Simulation summary

Crystal & Symmetry & Method & Volume of the MLFF-optimized structure without DFT optimization [Å³ per atom] & Energy of formation ΔEf from a machine-learned interatomic potential at the geometry optimized with that potential rather than DFT [eV atom⁻¹] & Energy relative to competing phases from a machine-learning potential, on a geometry optimized with the potential but not with DFT [meV/atom] \\
\hline
Zr4BiSr22NaO32 & Amm2, orthorhombic & a learned potential, on a structure that the potential relaxed and DFT didn't & 17.08 & -3.133 & 39 \\